Computed values

α-cristobalite SiO2(101) with 4.9 Si-H per nm², etch step (*O)3SiH + HF(g) + NH3(g) → (*O)2SiHF + *OH + NH3(g) (HF breaking the Si-O back bond, with NH3 as the proton's relay), 1.63 nm² surface cell by r2SCAN+rVV10 => length of the new Si-F bond in the product 1.59 Å, length of the new O-H bond in the product 0.96 Å
Si(100)-(2×1), with one H on each dimer atom, etch step (*Ge)(*Si)(*SiH)SiF + HF(g) → (*Ge)(*Si)SiF2 + *SiH2 (HF breaking the Si-Si dimer bond; Ge in place of one of the site's Si neighbours), 1.18 nm² cell by r2SCAN+rVV10 => length of the new Si-F bond in the product 1.60 Å, length of the new Si-H bond in the product 1.48 Å